First-principles data

cubic Be3W3H16C4O12 (space group P-43n, cubic) was studied in r2SCAN+rVV10, where its mean atomic volume equals 11.2 Å^3/atom. orthorhombic ordered Cd0.8Zn0.2O (space group Cmc21, orthorhombic) was studied in r2SCAN+rVV10, where its magnetic moment equals 0.00 μB/atom.